First-principles data

CrRuF7 in P21/m by r2SCAN+U => maximum local magnetic moment 2.21 Bohr magnetons, net magnetization 0.00 T, energy advantage of parallel spin alignment over the best alternative arrangement -24 meV per magnetic atom
tetragonal Mn2CrO6 in P42/mnm, No. 136 by DFT (PBE) => maximum local magnetic moment 2.29 Bohr magnetons, net magnetization 0.27 T, magnitude of the spin polarisation of the Fermi-level density of states 87 %, energy advantage of parallel spin alignment over the best alternative arrangement -81 meV per magnetic atom
monoclinic Rb2Co3As2O9 in C2, No. 5 by r2SCAN meta-GGA => maximum local magnetic moment 2.40 Bohr magnetons, net magnetization 0.00 T, energy advantage of parallel spin alignment over the best alternative arrangement -24.2 meV per magnetic atom
cubic KCuNiF6 in F-43m, No. 216 by r2SCAN meta-GGA => maximum local magnetic moment 1.41 Bohr magnetons, net magnetization 0.00 T
Sr2PdWO6 in Fm-3m by r2SCAN meta-GGA => maximum local magnetic moment 1.25 Bohr magnetons, net magnetization 0.00 T, energy advantage of parallel spin alignment over the best alternative arrangement -110.2 meV per magnetic atom
Na2MnAlH6 in Fm-3m by r2SCAN meta-GGA (remark: the magnetic order is undecided) => maximum local magnetic moment 3.36 Bohr magnetons, net magnetization 0.50 T, magnitude of the spin polarisation of the Fermi-level density of states 85 %, energy advantage of parallel spin alignment over the best alternative arrangement 3 meV per magnetic atom
orthorhombic CaCoGe in Pnma, No. 62 by r2SCAN meta-GGA => maximum local magnetic moment 1.67 Bohr magnetons, net magnetization 0.00 T, magnitude of the spin polarisation of the Fermi-level density of states 0.0 %, energy advantage of parallel spin alignment over the best alternative arrangement -82.6 meV per magnetic atom
rhombohedral Li2OsTaO6 in R3, No. 146 by r2SCAN meta-GGA => maximum local magnetic moment 1.28 Bohr magnetons, net magnetization 0.00 T, energy advantage of parallel spin alignment over the best alternative arrangement -79 meV per magnetic atom
LiMnF4 in P21/c by HSE06+D3 => maximum local magnetic moment 3.24 Bohr magnetons, net magnetization 0.00 T, energy advantage of parallel spin alignment over the best alternative arrangement -7 meV per magnetic atom
HgMnCl4 in R-3m by r2SCAN+rVV10 => maximum local magnetic moment 4.48 Bohr magnetons, net magnetization 0.40 T, energy advantage of parallel spin alignment over the best alternative arrangement 0.0 meV per magnetic atom
tetragonal Ca2Mn2AsF5 in I4mm, No. 107 by r2SCAN+U => maximum local magnetic moment 4.00 Bohr magnetons, net magnetization 0.00 T, energy advantage of parallel spin alignment over the best alternative arrangement -140 meV per magnetic atom
rhombohedral MnTi4N5 in R-3m, No. 166 by r2SCAN meta-GGA => maximum local magnetic moment 3.88 Bohr magnetons, net magnetization 0.00 T, magnitude of the spin polarisation of the Fermi-level density of states 0.0 %, energy advantage of parallel spin alignment over the best alternative arrangement -34 meV per magnetic atom